First-principles data

| formula | symmetry | system | method | theoretical band gap [eV] |
|---|---|---|---|---|
| NbNi5RuW | #25 | -2% biaxial strain parallel to (001) | PBEsol | 0.00 |